Simulation summary

Experiment gives MoS2 (P63/mmc) a formation enthalpy of -276 kJ/mol. r²SCAN+rVV10 predicts that hexagonal moly disulfide in P-6m2, #187 has a formation energy of -0.97 eV/atom.
HSE06 predicts that monoclinic AcAsS in P21/m, #11 has a theoretical band gap of 0.00 eV.
r²SCAN predicts that the (001) surface plane of Ruddlesden-Popper CoSr2O4 has a surface energy of 0.63 J/m2.
r²SCAN predicts that the (001) surface plane of tetragonal Pd2Ti in I4/mmm, #139 has a work function of 4.60 eV.
HSE06 predicts that Lu4Sc4GaAl7O24 in I41/a (remark: without LO-TO splitting) has a highest zone-center phonon frequency of 866 cm-1.
r²SCAN gives tetragonal Al4Co2Fe in I4/mmm, #139 a formation energy of -0.33 eV/atom.
r²SCAN+U gives orthorhombic MoInO4 in Cmmm, #65 a volume of 12.1 Å³/atom.
r²SCAN gives hexagonal SnPtPr in P-62m, #189 a volume of 23.3 Å³/atom.
r²SCAN+rVV10 predicts that KAlTeSe in C2/c has a volume of 31.6 Å³/atom.
r²SCAN gives trigonal Ni4SmLa3 in P3m1, #156 (remark: 4f moments left out) a largest atomic moment of 0.16 μB, a magnetisation of 0.01 T, a size of the spin polarisation at Fermi level of 3 % and a lead of parallel spins over the best other order of 7 meV per magnetic atom.
HSE06 predicts that trigonal Hf3MnSe7 in P-3, #147 has a theoretical band gap of 1.37 eV.
r²SCAN gives orthorhombic ThCuKS3 in Cmcm, #63 a bulk modulus of 35 GPa.
r²SCAN predicts that the (012) surface plane of monoclinic NbZnLaSrO6 in P21, #4 has a surface energy of 1.19 J/m2.
r²SCAN gives the (001) surface plane of tetragonal Al10TlNi16P2 in P4/mmm, #123 (no spin) a surface energy of 0.21 J/m2.
HSE06, on the structure from r²SCAN, of the electrons alone, at long wavelengths predicts that BaMn2P2 in I4/mmm has a refractive index of 3.133 and a birefringence of 0.193.
HSE06+D3 predicts that monoclinic CuBiF8 in C2/m, #12 has a formation energy of -1.54 eV/atom.
r²SCAN predicts that Hf2Zr2TiC3N2 in C2/m has a formation energy of -1.41 eV/atom.
r²SCAN+rVV10 predicts that the (110) surface plane of tetragonal Sn3Te in P4/mmm, #123 has a work function of 4.10 eV.
r²SCAN predicts that monoclinic Cu3Ce2Sr10O6N6 in C2/m, #12 has a surface energy of the lowest termination of the easiest face of 0.58 J/m² and a work function of the lowest termination of the easiest face of 2.07 eV.
r²SCAN gives the (001) surface plane of monoclinic Ir8Sc7Rb15O30 in C2/m, #12 (remark: may be polar) a surface energy of 0.81 J/m2.
r²SCAN+rVV10 predicts that rhombohedral Hf2MgN2Se2 in R-3m, #166 has a formation energy of -1.79 eV/atom.
r²SCAN predicts that trigonal Al12Zr2HfC12 in P-31m, #162 has a bulk modulus of 186 GPa.
r²SCAN+U predicts that tetragonal MnMgO2 in I41/amd, #141 has a shear modulus of 94 GPa and a Young's modulus of 236 GPa.
r²SCAN predicts that monoclinic SnPb3Al2Zr8MgN4 in Pm, #6 has an energy above competing phases of 96 meV/atom and a states at Fermi level of 0.32 per eV per atom.